{"formula": "HfZrO4", "sg": "Pc", "case": "Si on Hf's site next to a vacancy of O, polar orthorhombic phase, Hf and Zr in alternate (001) planes, charge 0, at a 3-fold site of O, C1 symmetry", "xc": "HSE06 at r2SCAN's lattice", "remark": "the structure may be metastable in r2SCAN", "⟨d(Si–O)⟩ over 2 O neighbors of the defect Si [angstrom]": 1.700}
{"formula": "HfO2", "sg": "Pca21", "case": "Si on Hf's site next to Ta on Hf's site, charge -1, C1 symmetry", "xc": "HSE06 at r2SCAN's lattice", "⟨d(Si–O)⟩ over 2 O neighbors of the defect Si [angstrom]": 1.775}